Calculated properties

hexagonal ScZrS₂ [P6₃/mmc], NSP calculation | DFT-r2SCAN | elastic shear modulus 86 GPa | Young's modulus 211 GPa
orthorhombic BaSiN₂ [Cmce] | r2SCAN+rVV10 | elastic shear modulus 42 GPa | Young's modulus 111 GPa
Mg4NiO5 [I4/m] | r2SCAN+U | elastic shear modulus 130 GPa | Young's modulus 312 GPa
monoclinic Y₃Pd₂Zn₂Si₄ [C2/m] | DFT-r2SCAN | elastic shear modulus 75 GPa | Young's modulus 184 GPa
triclinic Li₂TiGeO₅ [P1̄] | DFT-r2SCAN | elastic shear modulus 71.6 GPa | Young's modulus 174 GPa
cubic Nd₄Zn₃Al [Im3̄m] | DFT-r2SCAN | elastic shear modulus 30 GPa | Young's modulus 75 GPa
cubic Pa₃HfS₄ [Pm3̄m] | DFT-r2SCAN | elastic shear modulus 46 GPa | Young's modulus 125 GPa
scheelite LiLuF₄ | DFT-r2SCAN | elastic shear modulus 35.7 GPa | Young's modulus 95 GPa
β-NbON | DFT-r2SCAN | elastic shear modulus 123.9 GPa | Young's modulus 321 GPa
tetragonal Ta₃Re₂C₃ [I4/mmm] | DFT-r2SCAN | elastic shear modulus 211.9 GPa | Young's modulus 529 GPa
trigonal CsNa₃O₂ [P3̄m1] | r2SCAN+rVV10 | elastic shear modulus 12.8 GPa | Young's modulus 33.1 GPa
tetragonal Hf₃Ir₂Pt₇ [P4/mmm] | DFT-r2SCAN | elastic shear modulus 122.1 GPa | Young's modulus 317 GPa
trigonal Ca₃U₂Cl₁₂ [P3̄] | r2SCAN+rVV10 | elastic shear modulus 22 GPa | Young's modulus 56 GPa
monoclinic CsCrBr₃ [C2/c] | r2SCAN+U | elastic shear modulus 6 GPa | Young's modulus 15 GPa
monoclinic NaBi₂VO₆ [P2₁] | DFT-r2SCAN | elastic shear modulus 23.5 GPa
orthorhombic Ho₂ReIrB₄ [Pmn2₁] | DFT-PBE | elastic shear modulus 124 GPa | Young's modulus 310 GPa
Ag2HgSnS4 [I-4] | r2SCAN+rVV10 | elastic shear modulus 11 GPa | Young's modulus 32 GPa
monoclinic Na₂Te₂O₅ [C2/c] | r2SCAN+rVV10 | elastic shear modulus 22 GPa | Young's modulus 57 GPa
Li2B2S5 [Fmm2] | DFT-r2SCAN | elastic shear modulus 7.8 GPa
orthorhombic CoNiAl₆ [Pmc2₁] | DFT-r2SCAN | elastic shear modulus 66 GPa | Young's modulus 168 GPa
cubic LaAgSn [F4̄3m] | DFT-r2SCAN | elastic shear modulus 30 GPa | Young's modulus 78 GPa
cubic Cu₃Si [Pm3̄m] | DFT-r2SCAN | elastic shear modulus 67 GPa | Young's modulus 176 GPa
tetragonal NiRhAs [P4/nmm] | DFT-PBE | elastic shear modulus 63 GPa | Young's modulus 171 GPa
orthorhombic GdRuBeB₃ [Cmmm] | DFT-r2SCAN | elastic shear modulus 152.9 GPa | Young's modulus 361 GPa
cubic Hf₂MoIn [Fm3̄m] | DFT-r2SCAN | elastic shear modulus 43 GPa | Young's modulus 118 GPa
YCoSn [P-62m] | r2SCAN+rVV10 | elastic shear modulus 44 GPa | Young's modulus 115 GPa
CsLuS2 [P63/mmc] | DFT-r2SCAN | elastic shear modulus 29 GPa | Young's modulus 73 GPa
hexagonal LiAl₃ [P6₃/mmc] | DFT-r2SCAN | elastic shear modulus 38 GPa | Young's modulus 95 GPa
cubic Ti₃WC₄ [Pm3̄m] | DFT-r2SCAN | elastic shear modulus 225 GPa | Young's modulus 541 GPa
cubic Mo₃Ir [Pm3̄n] | DFT-r2SCAN | elastic shear modulus 118 GPa | Young's modulus 313 GPa
BaMn2P2 [I4/mmm] | DFT-r2SCAN | elastic shear modulus 36.2 GPa | Young's modulus 89 GPa
Ba2LuTaO6 [Fm-3m] | DFT-r2SCAN | elastic shear modulus 97 GPa | Young's modulus 241 GPa